DFT results

DFT-r2SCAN gives Ba₄Li₃AgAs₄ (barium lithium silver arsenide) in Imm2 (fixed Ba₄Li₃AgP₄ cell) a calculated bandgap energy of 0.92 eV.
DFT-HSE06 predicts that Zr₂RuHg intermetallic in P4/mmm has a calculated bandgap energy of 0.00 eV.